Formula & System & Functional & Remark & Result \\
\hline
reaction chain-C6* → 2 CCC* on Si-terminated PtSi(011) (axes b < a < c) & chain-C6: a chain of bare carbon atoms & r2SCAN+rVV10//rev-vdW-DF2 & the same calculation in rev-vdW-DF2 missed its lab check & transition-state energy relative to the adsorbed reactant 2.11 eV \\
Ta(CH3O)3(NH2)* → Ta(CH3O)3* + NH2* on the N-terminated ε-TaN(10-11) surface & - & optB88-vdW//rev-vdW-DF2 & the same calculation in rev-vdW-DF2 missed its lab check & transition-state energy relative to the adsorbed reactant 0.85 eV \\
CHC_ads → C2_ads + H_ads on silicon-terminated NbSi2(10-12) & - & rev-vdW-DF2 & this method missed its lab check & transition-state energy relative to the adsorbed reactant 1.63 eV \\
the reaction Ru(C2H5)Cp(CO)* → Ru(C2H5)(Cp)* + CO* on Ru(10-11) & - & r2SCAN+rVV10//rev-vdW-DF2 & the same calculation in rev-vdW-DF2 missed its lab check; a bond is so stretched that an adsorbate may be little more than its pieces; the barrier may be far too high, as the path may not begin at the reactant's lowest pose; the path may not begin at the reactant's pose & transition-state energy relative to the adsorbed reactant 0.93 eV \\
elementary step *Al(CH3CH(CH2)CH3)2Cl → *Al(CH3CH(CH2)CH3)Cl + *CH3CH(CH2)CH3 over the Al-terminated Al3Ti (110) facet & - & r2SCAN+rVV10//rev-vdW-DF2 & the same calculation in rev-vdW-DF2 missed its lab check; the saddle has no imaginary mode on a rigid slab & transition-state energy relative to the adsorbed reactant 0.14 eV; saddle-point energy with respect to the gaseous reactant -1.43 eV \\
HCO* dissociation to CO* and H* on NiSi(010) with mixed Ni/Si termination (indexed with b < a < c) & - & r2SCAN+rVV10//rev-vdW-DF2 & the same calculation in rev-vdW-DF2 missed its lab check & transition-state energy relative to the adsorbed reactant 1.23 eV \\
the reaction HBr* → Br* + H* on Si-terminated C54-TiSi2(111) & - & optB88-vdW//rev-vdW-DF2 & the same calculation in rev-vdW-DF2 missed its lab check; the saddle is mainly another motion than the bond's breaking & transition-state energy relative to the adsorbed reactant 0.01 eV; saddle-point energy with respect to the gaseous reactant -0.29 eV \\
Mo(C2H5)_ads → Mo_ads + C2H5_ads on molybdenum (110) & - & RPBE//rev-vdW-DF2 & - & transition-state energy relative to the adsorbed reactant 0.23 eV \\
CH3OH_ad → CH2OH_ad + H_ad on δ-Ni2Si (100) (Ni-terminated, axes b < a < c) & - & rev-vdW-DF2 & this method missed its lab check & transition-state energy relative to the adsorbed reactant 0.92 eV; saddle-point energy with respect to the gaseous reactant 0.09 eV \\
Ti(NH)Cl* dissociation into TiCl* and NH* on the N/Ti-terminated TiN(100) surface & - & r2SCAN+rVV10//rev-vdW-DF2 & the same calculation in rev-vdW-DF2 missed its lab check; the saddle has no imaginary mode on a rigid slab & transition-state energy relative to the adsorbed reactant 2.64 eV \\
reaction Hf(N(CH3)2)* → Hf(CH3NCH2)* + H* on Hf/N-terminated HfN(100) & - & RPBE//rev-vdW-DF2 & the program warned about an electronic state; the barrier may be too low, as DFT didn't follow the whole path & transition-state energy relative to the adsorbed reactant 0.54 eV \\
reaction Rh(CH3C(O)CHC(CH2)O)(cod)* → Rh(cod)* + CH3C(O)CHC(CH2)O* on Rh(111) & cod: 1,5-cyclooctadiene & rev-vdW-DF2 & this method missed its lab check & transition-state energy relative to the adsorbed reactant 0.34 eV \\
elementary step SiCl3N(CH3)2(ad) → N(CH3)2(ad) + SiCl3(ad) on TiSi(210) terminated by Si atoms (axis order b < c < a) & - & optB88-vdW//rev-vdW-DF2 & the same calculation in rev-vdW-DF2 missed its lab check; only an estimate, as no saddle converged & transition-state energy relative to the adsorbed reactant 0.98 eV; saddle-point energy with respect to the gaseous reactant -0.03 eV \\
the reaction cyclo[C(CCH)CCHCHCH]* → cyclo[C(CCH)CCCHCH]* + H* on Ir(211) & - & rev-vdW-DF2 & this method missed its lab check & transition-state energy relative to the adsorbed reactant 1.27 eV \\
SiFI3(ads) → SiI3(ads) + F(ads) on Si-terminated TaSi2(10-12) & - & rev-vdW-DF2 & this method missed its lab check; the path may rise further; only an estimate, as no saddle converged; further bonds break past the saddle & transition-state energy relative to the adsorbed reactant 0.38 eV; saddle-point energy with respect to the gaseous reactant -0.28 eV \\
elementary step *Cp → *cyclo[CCHCHCHCH] + *H on the Co/Si termination of CoSi(100) & - & RPBE//rev-vdW-DF2 & the barrier may be too low, as DFT didn't follow the whole path & transition-state energy relative to the adsorbed reactant 1.47 eV \\
CHC_ads → C2_ads + H_ads on aluminum-terminated Al3Ta(110) & - & r2SCAN+rVV10//rev-vdW-DF2 & the same calculation in rev-vdW-DF2 missed its lab check & transition-state energy relative to the adsorbed reactant 1.05 eV \\
CH3O_ads → HCHO_ads + H_ads on silicon-terminated NiSi2(111) & - & RPBE//rev-vdW-DF2 & the barrier may be too low, as DFT didn't follow the whole path & transition-state energy relative to the adsorbed reactant 1.85 eV \\
Al(CH3)2F(ads) → Al(CH3)2(ads) + F(ads) on the W(110) surface & - & r2SCAN+rVV10//rev-vdW-DF2 & the same calculation in rev-vdW-DF2 missed its lab check; a bond is so stretched that an adsorbate may be little more than its pieces & transition-state energy relative to the adsorbed reactant 0.81 eV \\
AlH(CH3)2Cl_ads → AlH(CH3)2_ads + Cl_ads on aluminum-terminated RuAl(100) & - & rev-vdW-DF2 & this method missed its lab check & transition-state energy relative to the adsorbed reactant 0.10 eV \\
elementary step Co(CO)2(NO)* + * → Co(CO)(NO)* + CO* on Co(0001) & - & optB88-vdW//rev-vdW-DF2 & the same calculation in rev-vdW-DF2 missed its lab check & transition-state energy relative to the adsorbed reactant 0.38 eV \\
elementary step Si3H8* → SiH3SiH2SiH2* + H* on Si-terminated MoSi2(10-11) (hexagonal phase) & - & rev-vdW-DF2 & this method missed its lab check; the saddle has no imaginary mode on a rigid slab; the saddle is mainly another motion than the bond's breaking & transition-state energy relative to the adsorbed reactant 0.30 eV; saddle-point energy with respect to the gaseous reactant -0.22 eV \\
elementary step CH3C* → CH2C* + H* at the Al/Rh-terminated (110) surface of RhAl & - & optB88-vdW//rev-vdW-DF2 & the same calculation in rev-vdW-DF2 missed its lab check & transition-state energy relative to the adsorbed reactant 0.64 eV \\
RuF5* → RuF4* + F* on Ru/Si-terminated RuSi(110) with the CsCl structure & - & optB88-vdW//rev-vdW-DF2 & the same calculation in rev-vdW-DF2 missed its lab check & transition-state energy relative to the adsorbed reactant 0.89 eV; saddle-point energy with respect to the gaseous reactant -3.78 eV \\